Sn2AgAu2 (P3m1, trigonal)
functional: PET-OMat-S (machine-learned potential)
lowest optical phonon at the zone centre (negative if imaginary): 27.56 cm⁻¹

CdBa2TeO6 (R-3, rhombohedral), +3.6% biaxial strain parallel to (0001), zero out-of-plane strain
functional: r²SCAN+D3(BJ)-ATM
lowest optical phonon at the zone centre (negative if imaginary): 67.00 cm⁻¹
mean electronic relative permittivity: 4.223
long-wavelength refractive index (mean over directions): 2.055

TiRu3Al2 (Cmmm)
functional: PET-OMat-S (machine-learned potential)
lowest optical phonon at the zone centre (negative if imaginary): 121.3 cm⁻¹

Sn2BeMgP2As2 (P1, triclinic)
functional: DFT (r2SCAN)
lowest optical phonon at the zone centre (negative if imaginary): 82.76 cm⁻¹

SnCu2S2Se (Imm2, orthorhombic)
functional: DFT (PBEsol)
lowest optical phonon at the zone centre (negative if imaginary): 62.41 cm⁻¹
mean lattice thermal conductivity at 300 K: 5.978 W/(m K)
mean lattice thermal conductivity at 300 K with a single isotope of each element: 6.075 W/(m K)

VMgO3 (Cmcm, orthorhombic), biaxially strained by +1.6% in the (100) plane
functional: DFT (r2SCAN)
lowest optical phonon at the zone centre (negative if imaginary): 104.3 cm⁻¹

AlYO3 (R-3c, rhombohedral), biaxially strained by +2.4% in the (0001) plane
functional: DFT (r2SCAN)
lowest optical phonon at the zone centre (negative if imaginary): 74.44 cm⁻¹

Al2Ru (I4/mmm, tetragonal), -2.25% [110] uniaxial strain
functional: vdW-DF2
lowest optical phonon at the zone centre (negative if imaginary): 223.4 cm⁻¹

Ni5PTe2 (I4/mmm, tetragonal), with the lattice vectors of Ni5AsTe2
functional: rVV10
lowest optical phonon at the zone centre (negative if imaginary): 73.26 cm⁻¹

NiPt2Fe (P4/mmm, tetragonal), biaxially strained by +1% in the (001) plane
functional: HSE03
lowest optical phonon at the zone centre (negative if imaginary): 106.5 cm⁻¹

AlGa3BP5 (R3m, rhombohedral)
functional: PET-MAD-S 1.6 (machine-learned potential)
lowest optical phonon at the zone centre (negative if imaginary): 64.68 cm⁻¹

InGaAs2 (R-3m, rhombohedral)
functional: PET-MAD-S 1.6 (machine-learned potential)
lowest optical phonon at the zone centre (negative if imaginary): 48.54 cm⁻¹

L12 FeNi3 (Pm-3m, cubic), -1% [110] uniaxial strain
functional: SevenNet-0 (machine-learned potential)
lowest optical phonon at the zone centre (negative if imaginary): 191.6 cm⁻¹

PbGe8Si3 (P3m1, trigonal), at 2 GPa
functional: DFT (PBEsol)
lowest optical phonon at the zone centre (negative if imaginary): 27.38 cm⁻¹

Cd4HgS4Te (Imm2), +2% biaxial strain in the (001) plane
functional: Stillinger-Weber (force field)
lowest optical phonon at the zone centre (negative if imaginary): 50.39 cm⁻¹

Mg2RuGa3 (R-3m), -3% biaxial strain in the (0001) plane, other dimensions held
functional: SevenNet-l3i5 (machine-learned potential)
lowest optical phonon at the zone centre (negative if imaginary): 40.51 cm⁻¹

In4P3N (Cm, monoclinic)
functional: GFN1-xTB (tight binding)
lowest optical phonon at the zone centre (negative if imaginary): 38.93 cm⁻¹

scheelite-type MoBaO4 (I41/a, tetragonal), +0.8% [100] uniaxial strain
functional: DFT (PBEsol)
lowest optical phonon at the zone centre (negative if imaginary): 75.19 cm⁻¹
mean electronic relative permittivity: 3.664
long-wavelength refractive index (mean over directions): 1.914

GaAgSe2 (R-3m, rhombohedral)
functional: MACE-MPA-0 (machine-learned potential)
lowest optical phonon at the zone centre (negative if imaginary): 61.25 cm⁻¹

SnInAlSrO6 (R3, rhombohedral), +2% biaxial strain parallel to (11-20), zero out-of-plane strain
functional: DFT (PBEsol)
lowest optical phonon at the zone centre (negative if imaginary): 91.04 cm⁻¹
mean electronic relative permittivity: 3.489
long-wavelength refractive index (mean over directions): 1.868

ZnCd4Te5 (R3m, rhombohedral)
functional: Stillinger-Weber (force field)
lowest optical phonon at the zone centre (negative if imaginary): 28.43 cm⁻¹

Sn7Si3 (R3m, rhombohedral)
functional: PET-OMAD-S (machine-learned potential)
lowest optical phonon at the zone centre (negative if imaginary): 21.37 cm⁻¹

chalcopyrite GaCuS2, -3% [110] uniaxial strain, lateral dimensions fixed
functional: PET-OMat-S (machine-learned potential)
lowest optical phonon at the zone centre (negative if imaginary): 72.73 cm⁻¹

Na2KP (Pmmn, orthorhombic), +1.5% biaxial strain parallel to (001), zero out-of-plane strain
functional: PET-OMAD-S (machine-learned potential)
lowest optical phonon at the zone centre (negative if imaginary): 51.77 cm⁻¹

Ti2Sn2Te3SSe4 (P1)
functional: SevenNet-l3i5 (machine-learned potential)
lowest optical phonon at the zone centre (negative if imaginary): 20.15 cm⁻¹

Zn4Au4Y2CaSr (C2/m, monoclinic), biaxially strained by -1.2% in the (001) plane
functional: MACE-MPA-0 (machine-learned potential)
lowest optical phonon at the zone centre (negative if imaginary): 42.01 cm⁻¹

Cd2Be3S3Se2 (R3m)
functional: DFT (r2SCAN)
lowest optical phonon at the zone centre (negative if imaginary): 31.81 cm⁻¹

ZnMg3O4 (Pmm2, orthorhombic), at 16 GPa
functional: DFT (PBEsol)
lowest optical phonon at the zone centre (negative if imaginary): 58.39 cm⁻¹
mean lattice thermal conductivity at 300 K: 39.16 W/(m K)
mean lattice thermal conductivity at 300 K with a single isotope of each element: 41.09 W/(m K)

Al3AsSb2 (Imm2, orthorhombic), at 1.5 GPa
functional: DFT (r2SCAN)
lowest optical phonon at the zone centre (negative if imaginary): 69.47 cm⁻¹
mean lattice thermal conductivity at 300 K: 43.96 W/(m K)
mean lattice thermal conductivity at 300 K with a single isotope of each element: 45.01 W/(m K)

Cd3S2Se (Pmn21, orthorhombic)
functional: DFT (r2SCAN)
lowest optical phonon at the zone centre (negative if imaginary): 31.58 cm⁻¹
mean lattice thermal conductivity at 300 K: 7.029 W/(m K)
mean lattice thermal conductivity at 300 K with a single isotope of each element: 7.187 W/(m K)

Cu2GeS3 (Cmc21, orthorhombic)
functional: DFT (r2SCAN)
lowest optical phonon at the zone centre (negative if imaginary): 64.46 cm⁻¹
mean lattice thermal conductivity at 300 K: 7.168 W/(m K)
mean lattice thermal conductivity at 300 K with a single isotope of each element: 7.222 W/(m K)
expt.: Cu2GeS3 (phase not stated): thermal conductivity 1.2 W/(m K) (300 K, with excess Ge)

Ba6Sr2MgCa3 (Imm2), -0.75% uniaxial strain along [100]
functional: DFT (PBEsol)
lowest optical phonon at the zone centre (negative if imaginary): 25.44 cm⁻¹